Calculated properties

PBEsol predicts that In3AlAs4 [P3m1] (+1.5% biaxial strain in the (0001) plane, other dimensions held) (remark: without LO-TO splitting) has a top zone-centre optical mode of 336 cm-1.
HSE06 gives Ta2NbIrNi2 [I4mm] a N(E) within ~0.4 eV of EF of 0.677 states/eV per atom and a ΔH_mix relative to Nb₃IrNi₂ (P4/mmm) and Ta₃IrNi₂ (P4/mmm) of -3.748 meV atom⁻¹.
AK13 gives SnGeSeTe [#11] (+2% axial strain in the [010] direction) a calculated minimum vertical band gap of 0.927 eV.
MS2 gives In2ZrBr6 [P-3m1] (remark: doubtful: it includes the strain energy of another functional's geometry) a formation energy from the elements of -1.16 eV per atom.
PET-OMat-S (machine-learned potential) predicts that SnGeSi₄ [#119] has an average volume per atom of 23.2 Å3/atom.
HSEsol predicts that InAl3Ga2N6 [Cm] has a calculated minimum vertical band gap of 3.676 eV.
r²SCAN gives Al₂VTa [#123] an average volume per atom of 15.4 Å3/atom.
HSE06 predicts that MgCaBa [#107] ((110)-plane biaxial strain: +1%) has a N(E) within ~0.2 eV of EF of 0.994 states/eV per atom, an average electron speed at the Fermi level of 3.193 10⁵ m/s, a strain-induced change in total energy of 0.923 meV atom⁻¹ and a mean biaxial stress (tension positive) of 0.341 GPa.
PBEsol gives Cu₂BaSi [#194] a calculated band gap of 0.00 eV.
PET-OMat-S (machine-learned potential) predicts that Ta4Pt3 [P6/mmm] has a lowest zone-center optical phonon frequency (negative if imaginary) of 44.15 cm-1.
HSE06 predicts that CuGeBiTe [#160] has a formation energy from the elements of -0.04 eV per atom.
evGW@r2SCAN gives SrMg3SnN4 [Cm] (+0.75% biaxial strain in the (001) plane) a calculated band gap of 2.55 eV.
PBEsol gives NaO₂Cl [#63] a shear sound speed (polycrystalline) of 1.917 km/s and an elastic-constant Debye temperature TD of 258.0 K.
HSEsol gives KBeSb [P-6m2] an average volume per atom of 27.1 Å3/atom.
PET-OMAD-S (machine-learned potential) gives MgCaSrAsSb [#36] (remark: without LO-TO splitting) a top zone-centre optical mode of 269 cm-1.
WC gives Ga₆AgLa [#123] a formation energy from the elements of -0.38 eV per atom.
r²SCAN predicts that ordered Sn₀.₁₂₅Si₀.₈₇₅ [#121] ((001)-plane biaxial strain: -1%) has an average volume per atom of 21.4 Å3/atom.
r²SCAN predicts that InBNP [P3m1] (at 7.5 GPa) has a lowest zone-center optical phonon frequency (negative if imaginary) of 131.2 cm-1.
r²SCAN predicts that Ga₂In₂NAs₃ [#160] has a theoretical density of 5.579 g/cc, an average nearest-neighbour interatomic distance of 2.365 Å, a length of lattice vector a of 3.981 Å, a c-axis length of 39.54 Å and a mean N-site bond distance (CN = 4) of 2.296 Å.
SevenNet-0 (machine-learned potential) gives AlGa₃P₂Sb₂ [#156] (remark: without LO-TO splitting) a top zone-centre optical mode of 396 cm-1.
PBEsol gives ScNb4Cu [P4/mmm] an average volume per atom of 17.2 Å3/atom.
PBEsol+D3(BJ) gives Ag₃SbS₂TeSe [#1] (remark: doubtful: it includes the strain energy of another functional's geometry) a ΔH_mix relative to Ag₃SbS₂Se₂ (C2) and Ag₃SbS₂Te₂ (C2) of 1.289 meV atom⁻¹.
r²SCAN predicts that Sn₃Tl₃Sr₂BaH₃ [#146] has a formation energy from the elements of -0.37 eV per atom.
MACE-MPA-0 (machine-learned potential) gives BiAl₂NaO₆ [#146] a c44 of 70.72 GPa, a νH of 0.276, a longitudinal wave speed cL in a polycrystal of 6.486 km/s, a shear sound speed (polycrystalline) of 3.610 km/s and an elastic-constant Debye temperature TD of 542.0 K.